Calculated properties

Formula	Symmetry	Theory	Remark	AFS (sum of spin-up and spin-down) [Å⁻²]	Average Fermi velocity [×10⁵ m/s]	Density of states at the Fermi level [states/(eV atom)]
NiAs-type CuSn	-	DFT-PBEsol	not checked against measurements	34.0	12.4	0.321
Ta2AlC MAX phase	P63/mmc	DFT-PBEsol	not checked against measurements	23.0	6.60	0.349
tetragonal WSi2	I4/mmm	RPBE	not checked against measurements	6.24	7.23	0.0757
Cu4InMg	F-43m, No. 216	DFT-r2SCAN	not checked against measurements	35.5	8.32	0.435